First-principles data

Formula & Space group & Method & Energy of formation [eV/atom] \\
\hline
Ga1 O1 P1 S2 Se1 & P1, no. 1 & MACE-MPA-0 (machine-learned potential) & -0.78 \\
As1 Hf4 N2 S1 & P$\bar{6}$m2, no. 187 & PBEsol & -1.53 \\